CuSO4 [#15] | DFT-r2SCAN | dE_g/dP 1.2 meV/GPa | computed volumetric deformation potential of the energy gap -0.03 eV | computed direct band gap deformation potential ∂Eg,dir/∂ln V -0.33 eV | logarithmic volume derivative of the magnetic moment 0.01 | bulk modulus 26.4 GPa
ZrS3 [P21/m] | r2SCAN+rVV10 | dE_g/dP -24.8 meV/GPa | computed volumetric deformation potential of the energy gap 0.94 eV | computed direct band gap deformation potential ∂Eg,dir/∂ln V -0.38 eV | bulk modulus 37.9 GPa
BaSrYNbO6 [P-1] | DFT-r2SCAN | dE_g/dP 20.0 meV/GPa | computed volumetric deformation potential of the energy gap -2.90 eV | computed direct band gap deformation potential ∂Eg,dir/∂ln V -3.01 eV | bulk modulus 145 GPa
CuMg2(PO4)2 [#2] | DFT-r2SCAN | dE_g/dP 13.1 meV/GPa | computed volumetric deformation potential of the energy gap -1.13 eV | computed direct band gap deformation potential ∂Eg,dir/∂ln V -2.40 eV | logarithmic volume derivative of the magnetic moment 0.04 | bulk modulus 86.7 GPa
Cs2S [#194] | r2SCAN+rVV10 | dE_g/dP 63.4 meV/GPa | computed volumetric deformation potential of the energy gap -1.27 eV | computed direct band gap deformation potential ∂Eg,dir/∂ln V -1.49 eV | bulk modulus 20.1 GPa [observed: Cs2S (Pnma): bulk modulus = 6.7 GPa]
AgCu2SiF8 [P-1] | DFT-r2SCAN | dE_g/dP 5.8 meV/GPa | computed volumetric deformation potential of the energy gap -0.25 eV | computed direct band gap deformation potential ∂Eg,dir/∂ln V -0.27 eV | logarithmic volume derivative of the magnetic moment -0.04 | bulk modulus 43.7 GPa
glaserite-type Tl2MoO4 | DFT-r2SCAN | dE_g/dP -187 meV/GPa | computed volumetric deformation potential of the energy gap 5.15 eV | computed direct band gap deformation potential ∂Eg,dir/∂ln V 4.37 eV | bulk modulus 27.5 GPa
CsLiFeS2 [Cmme] | DFT-r2SCAN | dE_g/dP -9.2 meV/GPa | computed volumetric deformation potential of the energy gap 0.28 eV | computed direct band gap deformation potential ∂Eg,dir/∂ln V 0.28 eV | logarithmic volume derivative of the magnetic moment 0.03 | bulk modulus 30.8 GPa